Relaxed structures from a DFT study of Mn on Ga's site next to interstitial Li in GaN (P63mc)

They can include metastable forms, forms that only their symmetry keeps from distorting, and reference structures, such as a clean host or a free molecule. Many lattices were held, and may come from another functional. Learned potentials proposed many of the starting structures, and made any amorphous part.

A supercell with the defect (77 Ga, 1 Li, 1 Mn and 78 N atoms, charge +1, net moment 4 μB), relaxed in HSE06:
157
Lattice="11.1438 -2.7574 5.1846 -1.592 -8.2721 10.3692 6.3679 -5.5148 -10.3692" pbc="T T T"
N 7.956 -6.43 -8.417
Ga 6.366 -7.34 -7.763
N 6.368 -7.354 -5.815
N 9.552 -7.354 -5.823
N 12.735 -7.349 -5.821
N 4.783 -4.597 -5.832
Ga 6.369 -9.193 -5.18
Ga 9.552 -9.19 -5.18
Ga 4.777 -6.433 -5.188
Ga 7.96 -6.437 -5.184
Ga 11.143 -6.434 -5.183
N 3.22 -3.657 -3.257
N 6.372 -9.193 -3.226
N 9.554 -9.193 -3.224
N 12.737 -9.192 -3.229
N 15.92 -9.188 -3.23
N 4.776 -6.432 -3.233
N 7.961 -6.432 -3.228
N 11.143 -6.435 -3.226
N 6.372 -3.671 -3.238
Ga 4.784 -10.114 -2.591
Ga 7.962 -10.113 -2.59
Ga 11.148 -10.112 -2.596
Ga 14.329 -10.112 -2.596
Ga 6.369 -7.355 -2.6
Ga 9.549 -7.354 -2.594
Ga 12.739 -7.354 -2.598
Ga 15.924 -7.349 -2.6
Ga 4.796 -4.597 -2.597
Ga 7.96 -4.589 -2.603
N 7.95 -4.573 -0.654
N 6.371 -12.867 -0.638
N 4.787 -10.109 -0.636
N 7.97 -10.107 -0.628
N 11.154 -10.122 -0.635
N 14.332 -10.115 -0.639
N 3.199 -7.362 -0.637
N 6.364 -7.351 -0.645
N 9.543 -7.351 -0.626
N 12.743 -7.357 -0.638
N 4.761 -4.595 -0.644
N 11.14 -4.596 -0.64
N 3.171 -1.848 -0.644
Ga 11.148 -11.976 -0.029
Ga 14.33 -11.952 0
Ga 4.78 -11.947 -0.001
Ga 7.962 -11.949 -0.003
Ga 3.196 -9.201 0.002
Ga 6.376 -9.186 0.001
Ga 9.569 -9.199 -0.017
Ga 12.745 -9.198 -0.011
Ga 4.783 -6.431 0.001
Ga 7.936 -6.401 -0.036
Ga 11.149 -6.433 -0.022
Ga 14.343 -6.426 -0.032
Ga 3.163 -3.683 -0.01
Ga 6.354 -3.665 -0.003
Ga 9.547 -3.677 0
Ga 1.59 -0.913 -0.001
N 9.536 -14.71 1.95
N 11.155 -12.022 1.93
N 11.132 -6.476 1.941
N 7.877 -6.335 1.918
N 3.165 -3.681 1.942
N 6.34 -3.649 1.95
N 14.332 -11.952 1.957
N 4.783 -11.942 1.952
N 7.969 -11.938 1.955
N 3.191 -9.188 1.954
N 6.388 -9.176 1.959
N 9.627 -9.217 1.975
N 12.737 -9.198 1.962
N 1.589 -6.437 1.973
N 4.759 -6.426 1.953
N 9.547 -3.681 1.954
Mn 9.408 -7.356 2.416
Ga 11.186 -10.238 2.531
Ga 12.811 -7.321 2.511
Ga 6.368 -12.865 2.591
Ga 9.54 -12.888 2.592
Ga 12.76 -12.899 2.593
Ga 4.783 -10.107 2.59
Ga 7.963 -10.113 2.609
Ga 14.342 -10.117 2.593
Ga 3.185 -7.357 2.608
Ga 6.339 -7.336 2.603
Ga 1.587 -4.595 2.607
Ga 4.763 -4.586 2.59
Ga 11.124 -4.615 2.591
Ga 7.93 -4.538 2.6
Ga 3.173 -1.844 2.591
Ga 6.355 -1.825 2.594
Li 11.094 -8.263 3.771
N 14.327 -15.617 4.547
N 6.367 -12.873 4.544
N 9.555 -12.863 4.544
N 12.738 -12.859 4.545
N 1.59 -10.104 4.538
N 4.772 -10.109 4.542
N 11.144 -10.081 4.527
N 6.369 -7.351 4.548
N 9.556 -7.393 4.545
N 12.691 -7.374 4.515
N 4.773 -4.593 4.545
N 7.958 -4.593 4.548
N 11.134 -4.583 4.545
N 7.941 -10.124 4.553
N 3.186 -7.35 4.554
N 1.592 -4.596 4.554
Ga 12.734 -14.702 5.185
Ga 7.953 -11.964 5.187
Ga 4.778 -11.947 5.178
Ga 11.145 -11.944 5.181
Ga 3.182 -9.19 5.182
Ga 6.353 -9.19 5.188
Ga 12.789 -9.226 5.233
Ga 1.592 -6.434 5.192
Ga 4.776 -6.428 5.189
Ga 7.97 -6.44 5.175
Ga 11.118 -6.374 5.234
Ga 6.364 -3.675 5.187
Ga 9.542 -3.662 5.187
Ga 9.485 -9.225 5.252
N 12.738 -14.702 7.138
N 7.963 -11.949 7.137
N 11.145 -11.943 7.131
N 3.183 -9.188 7.134
N 6.367 -9.193 7.138
N 1.588 -6.437 7.144
N 4.778 -6.434 7.141
N 7.964 -6.434 7.133
N 9.545 -9.202 7.173
N 11.139 -6.428 7.16
Ga 9.553 -12.867 7.773
Ga 12.739 -12.864 7.77
Ga 1.594 -10.096 7.773
Ga 4.772 -10.107 7.774
Ga 7.946 -10.12 7.795
Ga 11.141 -10.118 7.796
Ga -0.004 -7.36 7.777
Ga 3.183 -7.353 7.772
Ga 6.373 -7.355 7.77
Ga 9.544 -7.352 7.789
N 4.768 -10.105 9.726
N 7.958 -10.113 9.74
N 11.144 -10.113 9.742
N 3.177 -7.36 9.725
N 6.377 -7.362 9.724
N 9.554 -7.355 9.738
Ga 11.14 -11.952 10.371
Ga 3.174 -9.198 10.365
Ga 6.365 -9.197 10.369
Ga 9.551 -9.193 10.374
N 11.13 -11.965 12.326
N 6.371 -9.208 12.323
N 9.553 -9.194 12.327
Ga 7.966 -10.114 12.962
